Relaxed structures from a DFT study of these cases:
- the reaction Mn(acnac)* + Cl* + Hacnac(g) → Mn(acnac)2* + HCl(g) (acnac = 4-iminopent-2-en-2-olate) at a top Mn atom (originally bonded to 5 Cl) on MnCl2(10-14)
- the reaction Mn(acnac)2* → Mn vacancy + Mn(acnac)2(g) (acnac = 4-iminopent-2-en-2-olate) at a top Mn atom (originally bonded to 5 Cl) on MnCl2(10-14)
- the reaction Mn* + 2 Cl* → Mn vacancy + MnCl2(g) at a top Mn atom (originally bonded to 5 Cl) on MnCl2(10-14)
- the reaction Mn* + 2 Cl* + 2 Hacnac(g) → Mn vacancy + Mn(acnac)2(g) + 2 HCl(g) (acnac = 4-iminopent-2-en-2-olate) at a top Mn atom (originally bonded to 5 Cl) on MnCl2(10-14)
- the etch reaction MnCl2(s) + 2 Hacnac(g) → Mn(acnac)2(g) + 2 HCl(g) (acnac = 4-iminopent-2-en-2-olate) of bulk MnCl2 (R-3m)
- a top Mn atom (originally bonded to 5 Cl) carrying 1 acnac (the surface has 1 Cl fewer; acnac = 4-iminopent-2-en-2-olate) on MnCl2(10-14)
- a top Mn atom (originally bonded to 5 Cl) carrying 2 acnac (the surface has 2 Cl fewer; acnac = 4-iminopent-2-en-2-olate) on MnCl2(10-14)

They can include metastable forms and reference structures, such as a clean host or a free molecule. Learned potentials proposed many of the starting structures, and made any amorphous part.

A slab (C10Cl46H16Mn24N2O2, net moment 120 μB), relaxed in r2SCAN+rVV10 with the first 18 atoms held:
100
Lattice="13.1473 0 0 5.2802 12.0403 0 0 0 27.5" pbc="T T F"
Cl 13.055 0.14 6
Cl 2.979 2.147 6
Cl 6.051 4.154 6
Cl 9.121 6.161 6
Cl 12.193 8.168 6
Cl 15.264 10.174 6
Cl 8.175 0.903 6.336
Cl 11.246 2.909 6.336
Cl 14.317 4.916 6.336
Cl 4.241 6.923 6.336
Cl 7.312 8.93 6.336
Cl 10.383 10.937 6.336
Mn 10.707 0.38 6.488
Mn 13.779 2.386 6.488
Mn 3.703 4.393 6.488
Mn 6.774 6.4 6.488
Mn 9.845 8.407 6.488
Mn 12.916 10.414 6.488
Mn 8.038 1.114 8.826
Mn 11.115 3.114 8.828
Cl 8.635 3.57 8.846
Mn 14.175 5.154 8.837
Mn 4.077 7.173 8.848
Mn 7.144 9.177 8.832
Mn 10.233 11.168 8.824
Cl 10.548 0.64 8.935
Cl 5.558 1.571 8.876
Cl 13.607 2.656 8.933
Cl 3.514 4.67 8.926
Cl 11.689 5.574 8.852
Cl 6.576 6.685 8.918
Cl 14.753 7.6 8.928
Cl 9.66 8.687 8.915
Cl 4.672 9.617 8.947
Cl 12.756 10.683 8.923
Cl 7.748 11.617 8.909
Cl 6.034 4.136 11.316
Cl 9.078 6.177 11.296
Cl 12.19 8.177 11.322
Cl 7.993 1.243 11.375
Mn 5.504 1.631 11.436
Cl 2.996 2.129 11.418
Cl 11.024 3.256 11.398
Mn 8.533 3.692 11.376
Cl 14.064 5.231 11.41
Mn 11.59 5.729 11.382
Cl 4.021 7.224 11.408
Cl 7.129 9.236 11.38
Cl 10.206 11.246 11.361
Mn 14.714 7.716 11.509
Mn 4.637 9.711 11.536
Mn 7.692 11.677 11.48
Cl 13.095 0.162 11.638
Cl 15.314 10.162 11.621
H 13.421 3.01 13.65
Mn 5.899 4.378 13.745
Mn 8.904 6.484 13.72
Mn 12.029 8.563 13.734
Cl 5.462 1.851 13.943
Mn 2.885 2.192 13.872
Cl 8.394 3.9 13.879
Cl 11.356 5.877 13.871
Cl 14.397 7.726 13.991
Cl 4.683 9.737 13.98
Cl 7.862 11.803 13.959
Cl 12.805 10.765 14.121
Mn 13.025 0.247 14.206
Mn 15.303 10.349 14.197
N 13.804 2.338 14.316
Cl 3.559 4.518 14.264
Cl 6.587 6.626 14.324
Cl 9.696 8.684 14.326
O 10.908 0.19 14.68
H 10.864 2.713 14.737
H 13.957 4.939 14.691
C 14.043 2.94 15.501
C 13.846 4.416 15.637
C 10.48 0.85 15.73
C 10.763 2.322 15.748
H 12.826 4.589 15.996
O 0.4 0.089 16.17
N 15.244 9.994 16.245
H 11.698 2.491 16.289
H 9.977 2.87 16.267
H 14.537 4.842 16.363
C 1.31 2.231 16.638
H 15.129 9.062 16.629
C 9.877 0.28 16.828
C 1.041 0.874 16.921
C 15.015 10.934 17.118
H 1.696 2.825 17.456
H 9.577 0.964 17.612
H 7.479 11.546 18.039
C 1.483 0.307 18.239
C 14.576 10.593 18.515
H 14.543 9.516 18.673
H 13.58 11.004 18.696
H 5.908 11.889 18.738
H 1.943 1.047 18.889
H 15.247 11.041 19.25

A slab (C10Cl46H16Mn24N2O2, net moment 120 μB), relaxed in r2SCAN+rVV10 with the first 18 atoms held:
100
Lattice="13.1473 0 0 5.2802 12.0403 0 0 0 27.5" pbc="T T F"
Cl 13.055 0.14 6
Cl 2.979 2.147 6
Cl 6.051 4.154 6
Cl 9.121 6.161 6
Cl 12.193 8.168 6
Cl 15.264 10.174 6
Cl 8.175 0.903 6.336
Cl 11.246 2.909 6.336
Cl 14.317 4.916 6.336
Cl 4.241 6.923 6.336
Cl 7.312 8.93 6.336
Cl 10.383 10.937 6.336
Mn 10.707 0.38 6.488
Mn 13.779 2.386 6.488
Mn 3.703 4.393 6.488
Mn 6.774 6.4 6.488
Mn 9.845 8.407 6.488
Mn 12.916 10.414 6.488
Mn 8.034 1.113 8.825
Mn 11.116 3.118 8.828
Cl 8.631 3.573 8.834
Mn 14.173 5.16 8.842
Mn 4.071 7.178 8.849
Mn 7.142 9.174 8.83
Mn 10.234 11.166 8.823
Cl 10.546 0.645 8.936
Cl 5.556 1.572 8.874
Cl 13.605 2.659 8.934
Cl 3.509 4.673 8.925
Cl 11.685 5.576 8.863
Cl 6.572 6.684 8.918
Cl 14.748 7.603 8.94
Cl 9.661 8.688 8.914
Cl 4.671 9.621 8.949
Cl 12.757 10.683 8.923
Cl 7.748 11.616 8.903
Mn 8.513 3.715 11.349
Cl 6.011 4.14 11.312
Cl 9.082 6.188 11.295
Cl 7.99 1.252 11.374
Mn 5.494 1.636 11.433
Cl 2.983 2.124 11.428
Cl 11.011 3.251 11.403
Cl 14.062 5.233 11.415
Mn 11.597 5.736 11.395
Cl 4.018 7.224 11.407
Cl 12.188 8.186 11.357
Cl 7.131 9.23 11.374
Cl 10.218 11.246 11.353
Mn 14.711 7.724 11.536
Mn 4.634 9.706 11.539
Mn 7.702 11.668 11.463
Cl 15.314 10.177 11.613
Cl 13.107 0.152 11.658
H 13.452 2.922 13.727
Mn 5.856 4.381 13.744
Mn 8.9 6.485 13.724
H 10.656 1.094 13.793
Cl 8.372 3.902 13.842
Mn 12.058 8.54 13.789
Cl 5.463 1.852 13.937
Mn 2.874 2.159 13.885
Cl 11.357 5.857 13.881
Cl 7.91 11.763 13.936
Cl 14.426 7.754 13.999
Cl 4.693 9.701 13.98
Mn 15.291 10.427 14.193
Cl 12.81 10.747 14.242
Mn 13.107 0.134 14.254
Cl 3.515 4.481 14.291
Cl 6.575 6.613 14.323
Cl 9.709 8.668 14.34
N 13.819 2.248 14.402
N 10.806 0.389 14.516
H 13.914 4.839 14.778
H 10.981 2.946 14.939
C 13.973 2.847 15.61
C 10.677 0.957 15.737
C 13.776 4.326 15.727
C 10.635 2.453 15.847
H 9.607 2.775 16.027
H 12.754 4.52 16.065
O 15.552 10.069 16.165
O 5.814 11.971 16.187
H 14.457 4.756 16.461
H 11.236 2.787 16.694
C 1.159 2.146 16.773
C 10.602 0.249 16.934
C 0.988 0.765 17.015
C 15.709 10.903 17.101
H 1.433 2.751 17.627
H 10.634 0.842 17.839
H 7.274 11.432 18.277
C 1.299 0.226 18.381
C 15.682 10.336 18.492
H 16.496 9.614 18.587
H 14.751 9.785 18.636
H 5.66 11.861 18.812
H 1.718 0.974 19.05
H 15.78 11.097 19.264

A slab (C10Cl46H16Mn24N2O2, net moment 120 μB), relaxed in r2SCAN+rVV10 with the first 18 atoms held:
100
Lattice="13.1473 0 0 5.2802 12.0403 0 0 0 27.5" pbc="T T F"
Cl 13.055 0.14 6
Cl 2.979 2.147 6
Cl 6.051 4.154 6
Cl 9.121 6.161 6
Cl 12.193 8.168 6
Cl 15.264 10.174 6
Cl 8.175 0.903 6.336
Cl 11.246 2.909 6.336
Cl 14.317 4.916 6.336
Cl 4.241 6.923 6.336
Cl 7.312 8.93 6.336
Cl 10.383 10.937 6.336
Mn 10.707 0.38 6.488
Mn 13.779 2.386 6.488
Mn 3.703 4.393 6.488
Mn 6.774 6.4 6.488
Mn 9.845 8.407 6.488
Mn 12.916 10.414 6.488
Mn 8.01 1.134 8.842
Mn 11.108 3.113 8.828
Mn 14.181 5.129 8.826
Cl 11.688 5.571 8.831
Mn 4.091 7.151 8.822
Mn 7.157 9.184 8.829
Mn 10.218 11.194 8.849
Cl 10.528 0.65 8.934
Cl 5.541 1.587 8.94
Cl 13.602 2.642 8.936
Cl 8.629 3.579 8.864
Cl 3.52 4.648 8.923
Cl 6.591 6.681 8.914
Cl 14.756 7.583 8.874
Cl 9.666 8.705 8.917
Cl 4.676 9.609 8.902
Cl 12.738 10.704 8.924
Cl 7.739 11.627 8.948
Mn 11.607 5.738 11.345
Cl 9.112 6.206 11.297
Cl 12.222 8.201 11.31
Cl 7.988 1.263 11.416
Cl 11.03 3.264 11.403
Mn 8.519 3.722 11.398
Cl 6.039 4.164 11.36
Cl 14.073 5.227 11.374
Cl 4.024 7.2 11.352
Mn 14.723 7.667 11.432
Cl 7.109 9.217 11.372
Cl 15.283 10.163 11.427
Cl 10.196 11.26 11.406
Mn 5.445 1.668 11.537
Mn 4.648 9.674 11.463
Mn 7.675 11.696 11.537
Cl 2.958 2.104 11.613
Cl 13.023 0.1 11.656
H 10.344 0.901 13.733
Mn 8.915 6.492 13.726
Mn 12.06 8.44 13.741
H 13.144 2.725 13.79
Mn 5.765 4.425 13.792
Cl 11.493 5.943 13.84
Cl 8.507 3.988 13.884
Cl 14.536 7.785 13.936
Cl 4.477 9.524 13.935
Mn 15.294 10.278 13.884
Cl 5.534 1.941 14.002
Cl 7.655 11.64 13.977
Mn 13.037 0.095 14.249
Mn 2.733 2.225 14.192
Cl 3.441 4.624 14.241
Cl 6.592 6.625 14.346
Cl 9.727 8.673 14.325
Cl 12.908 10.624 14.291
N 10.816 0.292 14.404
N 13.728 2.302 14.512
H 8.403 1.239 14.793
H 11.316 3.169 14.935
C 10.209 0.384 15.613
C 8.934 1.158 15.739
C 13.258 2.647 15.734
C 11.907 3.289 15.843
H 12.026 4.36 16.021
H 9.168 2.171 16.077
O 2.954 1.835 16.164
O 5.134 11.525 16.183
H 8.271 0.705 16.475
H 11.36 2.876 16.691
C 16 11.829 16.771
C 13.936 2.427 16.931
C 17.334 11.432 17.009
C 2.124 2.022 17.099
H 15.337 11.812 17.626
H 13.378 2.633 17.836
H 5.098 9.983 18.26
C 17.705 10.924 18.372
C 2.647 1.799 18.49
H 2.92 0.745 18.589
H 3.561 2.378 18.628
H 5.25 11.634 18.832
H 16.845 10.782 19.023
H 1.925 2.058 19.262

A slab (C10Cl46H16Mn24N2O2, net moment 120 μB), relaxed in r2SCAN+rVV10 with the first 18 atoms held:
100
Lattice="13.1473 0 0 5.2802 12.0403 0 0 0 27.5" pbc="T T F"
Cl 13.055 0.14 6
Cl 2.979 2.147 6
Cl 6.051 4.154 6
Cl 9.121 6.161 6
Cl 12.193 8.168 6
Cl 15.264 10.174 6
Cl 8.175 0.903 6.336
Cl 11.246 2.909 6.336
Cl 14.317 4.916 6.336
Cl 4.241 6.923 6.336
Cl 7.312 8.93 6.336
Cl 10.383 10.937 6.336
Mn 10.707 0.38 6.488
Mn 13.779 2.386 6.488
Mn 3.703 4.393 6.488
Mn 6.774 6.4 6.488
Mn 9.845 8.407 6.488
Mn 12.916 10.414 6.488
Mn 8.015 1.141 8.841
Mn 11.096 3.128 8.82
Mn 14.173 5.137 8.832
Cl 11.686 5.589 8.825
Mn 4.084 7.148 8.824
Mn 7.158 9.174 8.827
Mn 10.224 11.189 8.842
Cl 10.533 0.653 8.934
Cl 5.537 1.58 8.939
Cl 13.599 2.649 8.936
Cl 8.617 3.583 8.869
Cl 3.513 4.646 8.924
Cl 6.586 6.674 8.915
Cl 14.757 7.591 8.884
Cl 9.666 8.697 8.915
Cl 4.678 9.607 8.907
Cl 12.746 10.706 8.92
Cl 7.739 11.617 8.957
Mn 11.601 5.756 11.343
Cl 9.097 6.195 11.326
Cl 12.22 8.217 11.293
Cl 7.983 1.246 11.408
Cl 11.032 3.286 11.37
Mn 8.54 3.69 11.419
Cl 6.049 4.135 11.371
Cl 14.062 5.243 11.388
Cl 4.015 7.182 11.353
Mn 14.719 7.672 11.45
Cl 7.126 9.193 11.368
Cl 10.222 11.233 11.395
Mn 5.465 1.638 11.535
Mn 4.657 9.647 11.452
Cl 15.3 10.167 11.474
Mn 7.696 11.662 11.533
Cl 2.984 2.057 11.635
Cl 13.047 0.049 11.761
Mn 11.999 8.519 13.71
Mn 5.774 4.408 13.788
Mn 8.918 6.472 13.756
Cl 8.506 3.943 13.91
Cl 11.478 6.045 13.853
Cl 4.53 9.453 13.914
Mn 15.268 10.273 13.943
Cl 5.543 1.906 14.049
H 11.891 3.611 14.034
Cl 14.505 7.833 13.97
Cl 7.824 11.564 13.987
Mn 2.84 2.101 14.23
Cl 3.439 4.583 14.155
Cl 12.861 10.698 14.197
Mn 5.258 11.905 14.339
Cl 6.599 6.589 14.404
Cl 9.676 8.683 14.369
O 13.881 1.904 14.478
H 11.307 2.109 14.669
C 11.855 3.011 14.941
O 16.223 11.812 14.972
H 8.91 1.352 15.223
C 13.253 2.678 15.327
H 11.311 3.557 15.709
C 10.56 0.326 16.109
C 9.162 0.856 16.162
H 8.445 0.041 16.286
N 2.858 2.164 16.324
N 5.589 11.624 16.378
C 13.816 3.152 16.492
H 6.538 11.403 16.663
H 3.725 2.066 16.841
H 9.036 1.555 16.986
C 1.969 2.858 16.989
H 13.191 3.784 17.11
C 11.373 0.451 17.207
C 12.733 0.039 17.358
H 10.927 0.923 18.073
H 2.536 4.495 18.22
C 2.313 3.43 18.337
C 0.161 0.167 18.74
H 6.512 12.007 18.747
H 3.189 2.944 18.765
H 1.479 3.349 19.034
H 13.132 1.172 19.128
H 18.093 11.509 19.419

A molecule (C10H16MnN2O2, net moment 5 μB), relaxed in r2SCAN+rVV10:
31
C10H16MnN2O2
Mn 0.011 0.127 -0.068
O 1.017 -0.27 1.63
C 0.937 0.35 2.744
C 1.805 -0.197 3.844
C 0.13 1.457 3
C -0.749 2.09 2.094
C -1.536 3.254 2.636
N -0.92 1.718 0.842
H 1.549 -1.245 4.011
H 1.701 0.354 4.777
H 2.848 -0.174 3.523
H 0.171 1.872 3.998
H -0.871 3.989 3.092
H -2.119 3.745 1.856
H -2.219 2.914 3.417
H -1.603 2.304 0.376
O -1.145 -1.369 -0.758
C -1.058 -1.962 -1.885
C -2.054 -3.068 -2.106
C -0.136 -1.666 -2.888
C 0.867 -0.673 -2.848
C 1.738 -0.558 -4.072
N 1.07 0.138 -1.829
H -1.936 -3.816 -1.32
H -3.064 -2.664 -2.009
H -1.947 -3.544 -3.079
H -0.186 -2.26 -3.79
H 1.138 -0.256 -4.933
H 2.536 0.17 -3.932
H 2.184 -1.524 -4.316
H 1.845 0.765 -2.009

A molecule (C10H16MnN2O2, net moment 3 μB), relaxed in r2SCAN+rVV10:
31
C10H16MnN2O2
Mn -0.034 0.064 0.079
O -1.68 0.792 0.589
C -2.845 0.722 0.035
C -3.933 1.447 0.765
C -3.098 0.036 -1.146
C -2.12 -0.659 -1.867
C -2.493 -1.373 -3.134
N -0.851 -0.718 -1.467
H -4.023 1.053 1.779
H -3.675 2.505 0.857
H -4.893 1.357 0.259
H -4.108 0.038 -1.53
H -1.898 -1.004 -3.974
H -2.299 -2.446 -3.043
H -3.545 -1.238 -3.376
H -0.276 -1.259 -2.102
O 0.747 0.837 1.593
C 1.965 0.812 2.023
C 2.198 1.566 3.297
C 2.998 0.142 1.381
C 2.835 -0.583 0.194
C 4.015 -1.273 -0.427
N 1.657 -0.682 -0.422
H 3.245 1.555 3.591
H 1.597 1.131 4.099
H 1.867 2.6 3.179
H 3.983 0.179 1.823
H 3.809 -2.337 -0.569
H 4.235 -0.848 -1.411
H 4.906 -1.177 0.19
H 1.715 -1.241 -1.264
